Calculated properties

According to MACE-MPA-0 (machine-learned potential), $\mathrm{Va_{O}}^{0}$ (3-fold site) in InCu$_{7}$O$_{4}$ in P2/m (vs. pure elements, 24 atoms/cell) has an energy of formation of 2.18 eV. According to PET-OMat-S (machine-learned potential), a neutral In vacancy (site 2 of 2) in Ni6In2BiSb in P2 (30-atom cell, from the pure elements) has an energy of formation of 2.50 eV. According to r2SCAN+D3(BJ), a neutral Se vacancy (site 1 of 2) in Ga2SeS in P3m1 (32-atom cell, from the pure elements) (remark: doubtful: it includes the strain energy of another functional's geometry) has an energy of formation of 3.15 eV. At the MACE-MPA-0 (machine-learned potential) level, $\mathrm{Cd_{Zn}}^{0}$ in CdZnS$_{2}$ in P$\bar{4}$m2 (vs. pure elements, 32 atoms/cell) shows an energy of formation of 0.34 eV. At the GGA-PBEsol level, $\mathrm{Cs_{Tl}}^{0}$ in CsTlClI in P4mm (vs. pure elements, 32 atoms/cell) shows an energy of formation of -1.77 eV. At the r²SCAN level, $\mathrm{Ca_{Mg}}^{0}$ (12-fold site) in CaMg$_{2}$ in P6$_{3}$/mmc (Mg-rich environment, 36 atoms per supercell) shows an energy of formation of 0.93 eV. According to GGA-PBE, a neutral As vacancy in SC16 GaAs in Pa-3 (32-atom cell, Ga-rich) has an energy of formation of 1.49 eV. According to GGA-PBE, $\mathrm{Va_{I}}^{0}$ in Cs$_{3}$RbBr$_{2}$I$_{2}$ in R$\bar{3}$m (vs. pure elements, 32 atoms/cell) (remark: doubtful: it includes the strain energy of another functional's geometry) has an energy of formation of 3.56 eV. At the vdW-DF-cx level, a neutral Ga vacancy in wurtzite GaN in P63mc (36-atom cell, N-rich) (remark: doubtful: it includes the strain energy of another functional's geometry) shows an energy of formation of 6.05 eV. At the GGA-PBE level, $\mathrm{Va_{S}}^{0}$ in tetragonal zirconium oxide sulfide in P4/nmm (vs. pure elements, 24 atoms/cell) shows an energy of formation of 2.85 eV. According to PBE+D3(BJ), $\mathrm{Va_{Bi}}^{0}$ (site 1 of 3) in Bi$_{3}$SbTe$_{6}$ in Cm (vs. pure elements, 30 atoms/cell) has an energy of formation of 2.43 eV. According to GGA-PBEsol, $\mathrm{Va_{N}}^{0}$ (next to 3 Nb and 3 Ta) in TaNbN$_{2}$ in P$\bar{3}$m1 (vs. pure elements, 32 atoms/cell) has an energy of formation of 3.22 eV.